When the gas-phase ion-pair formation e⁻ + Ir(EtCp)(CO) → Ir(CO)⁺ + EtCp⁻ + e⁻ is calculated with PBE0-D3(BJ)//ωB97X-D3(BJ) (remark: not checked against measurements; a ground state's spin is unsure), the thermodynamic threshold energy at 0 K is 10.20 eV. When the reaction ZrHCl(g) + e⁻ → ZrCl⁺(g) + H⁻(g) + e⁻ is calculated with r2SCAN-D4//ωB97X-D3(BJ) (remark: not checked against measurements), the thermodynamic threshold energy at 0 K is 8.96 eV. When the gas-phase dissociative ionization e⁻ + 1-C6H12 → CH2CHCH2CH2CH2 + CH3⁺ + 2 e⁻ (parent molecule: 1-hexene) is calculated with PBE0-D3(BJ)//ωB97X-D3(BJ), the thermodynamic threshold energy at 0 K is 13.66 eV. When the gas-phase dissociative electron attachment e⁻ + V(O)Me3 → V(O)Me2 + CH3⁻ is calculated with CCSD(T)//ωB97X-D3(BJ) (remark: not checked against measurements; some of this molecule's thresholds have a large triples correction), the thermodynamic threshold energy at 0 K is 2.56 eV. We ran B2GP-PLYP-D3(BJ)//ωB97X-D3(BJ) on the dissociative attachment process e + W(O)H2 → O⁻ + WH2 in the gas phase (remark: not checked against measurements) and found that its thermodynamic threshold energy at 0 K is 6.45 eV. We ran ωB97M-V//ωB97X-D3(BJ) on dissociative electron attachment to gas-phase TiF4(OH2) giving TiF3(OH2)⁻ (a weakly bound complex of fragments) + F (remark: not checked against measurements; a ground state's spin is unsure) and found that its thermodynamic threshold energy at 0 K is 4.59 eV. When electron-impact ionization of GeH2(SiH3)(g) with fragmentation (ion: GeH2⁺ as weakly associated fragments, neutral: SiH3, outgoing electrons: 2) is calculated with r2SCAN-D4//ωB97X-D3(BJ) (remark: not checked against measurements), the thermodynamic threshold energy at 0 K is 11.08 eV. When the gas-phase dissociative ionization e⁻ + TiCp(NH2) → Ti(NH2) + Cp⁺ + 2 e⁻ is calculated with ωB97M-V//ωB97X-D3(BJ) (remark: not checked against measurements; unsure, as CCSD(T) disagrees), the thermodynamic threshold energy at 0 K is 12.71 eV. We ran PBE0-D3(BJ)//ωB97X-D3(BJ) on the gas-phase dissociative ionization e⁻ + Ni(CO)2(NCMe) → Ni(CO)2 + MeCN⁺ + 2 e⁻ (NCMe: acetonitrile) (remark: not checked against measurements) and found that its thermodynamic threshold energy at 0 K is 12.79 eV. We ran r2SCAN-D4//ωB97X-D3(BJ) on the gas-phase dissociative electron attachment e⁻ + HfCl(NMe2)2 → HfCl(NMe2) + NMe2⁻ (remark: not checked against measurements; the spin-orbit correction may lower a closed shell slightly too much) and found that its thermodynamic threshold energy at 0 K is 3.55 eV. When the gas-phase dissociative electron attachment e⁻ + SiF2(OH) → SiF2⁻ + OH is calculated with PBE0-D3(BJ)//ωB97X-D3(BJ) (remark: not checked against measurements), the thermodynamic threshold energy at 0 K is 3.00 eV. We ran r2SCAN-D4//ωB97X-D3(BJ) on the gas-phase dissociative electron attachment e⁻ + MoCp2(NH2) → MoCp(NH2) + Cp⁻ (remark: not checked against measurements) and found that its thermodynamic threshold energy at 0 K is 1.66 eV.